DFT-r2SCAN gives Cd5STe4 (I-4m2) a lattice constant a of 4.556 Å and a lattice constant c of 31.85 Å.

r²SCAN+D3(BJ) predicts that Sn2O3 (C2/m) has a mean spacing of the layers of 6.622 Å.

DFT-HSE06 predicts that arsenic on the selenium site (next to 2 Bi, 3 In and 1 La) in BiIn2LaSe4 (P2/m) (site fraction 1/16) has a computed widest gap near the Fermi level of 0.315 eV and a computed gap between filled and empty levels of 0.000 eV.

DFT-PBEsol predicts that Sn2MgCa2BaO8 (P-3) has a mean electronic relative permittivity of 3.947, a long-wavelength refractive index (mean over directions) of 1.987 and a birefringence (extraordinary less ordinary index) of 0.065.

DFT-r2SCAN gives a neutral Ga-on-Si antisite in Fe3GaSi2 (P6/mmm) (36-atom cell) a mean outward shift of the defect site's first shell of neighbours of 0.044 Å and a largest shift of a host atom of 0.046 Å.

HISS predicts that Al4Ni2IrRu (R-3m) has a computed band gap of 0.00 eV.

DFT-HSE06 gives a neutral indium vacancy (12-fold site) in In5PdY3 (P31m) (27-site supercell) a density of states within about 0.4 eV of the Fermi level of 0.310 states/eV per atom.

DFT-HSE06 gives the (100) surface of IrV9 (C2/m) (18.0 Å slab) a density of states within about 0.2 eV of the Fermi level of 0.840 states/eV per atom.

DFT-r2SCAN gives the (001) surface of Rh (Fm-3m) (9.4 Å film) a density of states within about 0.2 eV of the Fermi level of 1.467 states/eV per atom.

DFT-HSE06 gives Ni5Pd2Fe (C2/m) (remark: doubtful: the cells may be in different spin or electronic states, so their differences needn't come from the stated change) a density of states within about 0.4 eV of the Fermi level of 0.339 states/eV per atom and a spin polarisation near the Fermi level of -38.58 %.

DFT-r2SCAN gives a (100) thin film of Ni2CoTa (thickness ≈ 7 Å, Fe substituted for the outermost Co) (remark: doubtful) a work function of 4.60 eV.

r²SCAN+rVV10 gives manganese on the zirconium site in Sn2Ti3Zr3Si (P-62m) (site fraction 1/9) (remark: doubtful: it includes the strain energy of another functional's geometry) a substitution energy of 1.78 eV.

HSE12s predicts that CdLiCsSe2 (I-4m2) has a mean electron mass of 0.22 m_e.

DFT-r2SCAN gives Sn substituting for Fe in FeCu4S4 (I-42m) (1 in 4) a substitution energy of 2.22 eV.

revTPSS gives LiBC (P63/mmc) a computed smallest direct gap of 1.428 eV.

SCAN+rVV10 gives the (11-20) surface of La2GaTe (R-3m) (10.8 Å film) a density of states within about 0.2 eV of the Fermi level of 0.648 states/eV per atom.